DFT results

Q: What does HSE06 give for Ba₄Nb₂O₉ (P6₃/m, #176)?
A: The computed direct band gap is 5.173 eV.

Task: estimate the sX-LDA result for ordered Si₀.₇₅Ge₀.₂₅TeI (P1, #1) (-2.25% equibiaxial strain in (010)).
Answer: computed direct band gap 0.903 eV

Q: What does PBEsol give for In₄SiO₈ (C2/m, #12)?
A: The Debye temperature derived from elastic moduli is 371.2 K.

Task: estimate the SevenNet-l3i5 (machine-learned potential) result for KRb₂BiF₆ (R3, #146).
Answer: ΔHf -2.72 eV per atom

Task: estimate the PBEsol result for Y₂CuZnP₂O₂ (P4̄m2, #115) (in the Y₂CuZnAs₂O₂ lattice) (remark: without LO-TO splitting).
Answer: highest-frequency Γ mode without LO–TO splitting 524 cm^-1

Task: estimate the LDA result for Hf2NbAu (P4/mmm).
Answer: electronic DOS in a window of about ±0.4 eV centered on the Fermi energy 1.002 states/eV per atom

Q: What does rMGGAC give for LaHTeSe (Pm, #6) (remark: doubtful)?
A: The hole effective mass (harmonic mean over directions) is 0.595 m_0.

Q: What does r2SCAN give for NaCa₂AsO (P4/mmm, #123)?
A: The ΔHf is -1.89 eV per atom.